Crystal & Symmetry & Method & Result \\
\hline
tetragonal Rh4Sr2GeAs3 & #115 & DFT (r2SCAN) & ħω_p 3.64 eV; RMS Fermi velocity 4.52 ×10⁵ m/s; electrical resistivity times electron MFP 17.8 ×10⁻¹⁶ Ω m²; min. plasma freq. 2.18 eV; maximum Drude plasma frequency 4.19 eV; ρλ product along the best axis 13.5 ×10⁻¹⁶ Ω m² \\
monoclinic Th2TlK3Se6 & #12 & r2SCAN+rVV10 & minimum thorium–selenium bond distance d_min 2.75 angstrom; minimum potassium–selenium bond distance d_min 3.18 angstrom; minimum thallium–selenium bond distance d_min 3.22 angstrom \\
tetragonal ZnAu2Hf & #123 & DFT (r2SCAN) & unscreened plasma energy of the conduction electrons 6.57 eV; lowest bare plasma energy over all polarisations 5.42 eV; lowest plasmon energy 12.29 eV; localised surface plasmon Q factor (−ε1/ε2) for 633 nm light 1.1; solar absorptance at zero transmittance 34 %; daylight transmission at 10 nm thickness 44 % \\
trigonal Cu2LuGdGe2 & #156 & DFT (r2SCAN) & Ge 4p projected DOS at the Fermi level (states/eV per Ge atom) 0.091 \\